Calculated properties

Calculations on ScNiBi (110) on MgO (100) with r2SCAN+rVV10 with HSE06 band edges yield a valence band offset Ev(ScNiBi) − Ev(MgO) of 4.17 eV and a conduction band offset Ec(ScNiBi) − Ec(MgO) of -2.32 eV. With r2SCAN+rVV10 with HSE06 band edges, we obtain for WSe2 (0001) on As2Se3 (010) a valence band offset Ev(WSe2) − Ev(As2Se3) of 0.49 eV and a conduction band offset Ec(WSe2) − Ec(As2Se3) of -0.06 eV. With r2SCAN+rVV10 with HSE06 band edges, we obtain for InBr (010) on YOF (0001) a valence band offset Ev(InBr) − Ev(YOF) of 2.96 eV and a conduction band offset Ec(InBr) − Ec(YOF) of -2.39 eV. Calculations on PbS (100) on Pb2ZrTiO6 (110) [perovskite (100)] with r2SCAN+rVV10 with HSE06 band edges yield a valence band offset Ev(PbS) − Ev(Pb2ZrTiO6) of 1.83 eV. Calculations on F-43m GaSb(111)B on P63mc CdSe(0001)A with r2SCAN+rVV10 with HSE06 band edges yield a valence band offset Ev(GaSb) − Ev(CdSe) of 1.53 eV and a conduction band offset Ec(GaSb) − Ec(CdSe) of 0.69 eV. Calculations on Ge (110) on CuBr (110) with r2SCAN+rVV10 with HSE06 band edges (remark: not checked against measurements) yield a valence band offset Ev(Ge) − Ev(CuBr) of 1.21 eV and a conduction band offset Ec(Ge) − Ec(CuBr) of -0.31 eV. In experiments on the interface of Ge with CuBr, the valence band offset is 0.7 eV (Ge's edge is the higher, photoemission) and the conduction band offset is 1.6 eV (CuBr's edge is the higher, photoemission). With r2SCAN+rVV10 with HSE06 band edges, we obtain for BaTiF6 (01-12) on AcBr3 (11-20) a valence band offset Ev(BaTiF6) − Ev(AcBr3) of -3.16 eV and a conduction band offset Ec(BaTiF6) − Ec(AcBr3) of -1.45 eV. With r2SCAN+rVV10 with HSE06 band edges, we obtain for NaBr (100) on CaPtF6 (11-20) a valence band offset Ev(NaBr) − Ev(CaPtF6) of 2.01 eV and a conduction band offset Ec(NaBr) − Ec(CaPtF6) of 2.71 eV. Calculations on SrHfO3 (001) on MgAl2O4 (110) with r2SCAN+rVV10 with HSE06 band edges yield a valence band offset Ev(SrHfO3) − Ev(MgAl2O4) of 0.14 eV and a conduction band offset Ec(SrHfO3) − Ec(MgAl2O4) of -1.39 eV. With r2SCAN+rVV10 with HSE06 band edges, we obtain for InN (11-20) on AgAlS2 (101) a valence band offset Ev(InN) − Ev(AgAlS2) of 0.29 eV and a conduction band offset Ec(InN) − Ec(AgAlS2) of -2.22 eV. With r2SCAN+rVV10 with HSE06 band edges, we obtain for HfSe3 (001) on LaOS (201) a valence band offset Ev(HfSe3) − Ev(LaOS) of -0.64 eV and a conduction band offset Ec(HfSe3) − Ec(LaOS) of -2.33 eV. Calculations on R-3m RbHoO2(0001) on Fm-3m K2PtCl6(111) with r2SCAN+rVV10 with HSE06 band edges (remark: 4f levels left out) yield a valence band offset Ev(RbHoO2) − Ev(K2PtCl6) of 1.74 eV and a conduction band offset Ec(RbHoO2) − Ec(K2PtCl6) of 3.88 eV. Calculations on BaZrO3 (100) on hexagonal MoTe2 (0001) with r2SCAN+rVV10 with HSE06 band edges yield a valence band offset Ev(BaZrO3) − Ev(MoTe2) of -1.41 eV and a conduction band offset Ec(BaZrO3) − Ec(MoTe2) of 2.06 eV. With r2SCAN+rVV10 with HSE06 band edges, we obtain for Cu3TaSe4 (110) on CdZnTe2 (100) [zincblende (110)] a valence band offset Ev(Cu3TaSe4) − Ev(CdZnTe2) of -0.32 eV and a conduction band offset Ec(Cu3TaSe4) − Ec(CdZnTe2) of 0.54 eV. Calculations on Fm-3m Mg2Si(110) on F-43m AlSb(110) with r2SCAN+rVV10 with HSE06 band edges yield a valence band offset Ev(Mg2Si) − Ev(AlSb) of 0.29 eV and a conduction band offset Ec(Mg2Si) − Ec(AlSb) of -0.73 eV. Calculations on P4/nmm LaCuOSe(100) on P4/nmm BaHCl(101) with r2SCAN+rVV10 with HSE06 band edges yield a valence band offset Ev(LaCuOSe) − Ev(BaHCl) of 2.22 eV and a conduction band offset Ec(LaCuOSe) − Ec(BaHCl) of 0.41 eV. With r2SCAN+rVV10 with HSE06 band edges, we obtain for FeAs2 (010) on Cu2MgSiS4 (110) a valence band offset Ev(FeAs2) − Ev(Cu2MgSiS4) of 0.04 eV and a conduction band offset Ec(FeAs2) − Ec(Cu2MgSiS4) of -1.74 eV. Calculations on P-4m2 AlInP2(100) [zincblende (110)] on I-42d CdGeAs2(110), fit 2 with r2SCAN+rVV10 with HSE06 band edges (remark: this method missed its lab check) yield a valence band offset Ev(AlInP2) − Ev(CdGeAs2) of -0.76 eV and a conduction band offset Ec(AlInP2) − Ec(CdGeAs2) of 0.98 eV. Calculations on I-42d CdGeAs2(100) on Pmc21 InGaN2(100) [wurtzite (11-20)] with r2SCAN+rVV10 with HSE06 band edges yield a valence band offset Ev(CdGeAs2) − Ev(InGaN2) of 0.78 eV and a conduction band offset Ec(CdGeAs2) − Ec(InGaN2) of -0.36 eV. Calculations on B (01-12) on BeSe (110) with r2SCAN+rVV10 with HSE06 band edges yield a valence band offset Ev(B) − Ev(BeSe) of 1.36 eV and a conduction band offset Ec(B) − Ec(BeSe) of 0.08 eV. Calculations on CeO2 (110) on AlP (110) with r2SCAN+rVV10 with HSE06 band edges yield a valence band offset Ev(CeO2) − Ev(AlP) of -2.36 eV and a conduction band offset Ec(CeO2) − Ec(AlP) of -1.14 eV. Calculations on Fm-3m LiH(100) on Fdd2 Au2O3(110) with r2SCAN+rVV10 with HSE06 band edges yield a valence band offset Ev(LiH) − Ev(Au2O3) of -1.09 eV and a conduction band offset Ec(LiH) − Ec(Au2O3) of 0.37 eV. Calculations on Fm-3m Rb2Te(110) on Ia-3d Y3Al5O12(110) with r2SCAN+rVV10 with HSE06 band edges yield a valence band offset Ev(Rb2Te) − Ev(Y3Al5O12) of 2.43 eV and a conduction band offset Ec(Rb2Te) − Ec(Y3Al5O12) of -1.29 eV. Calculations on Sc2O3 (100) on InNbO4 (010) with r2SCAN+rVV10 with HSE06 band edges yield a valence band offset Ev(Sc2O3) − Ev(InNbO4) of 0.09 eV and a conduction band offset Ec(Sc2O3) − Ec(InNbO4) of 0.90 eV.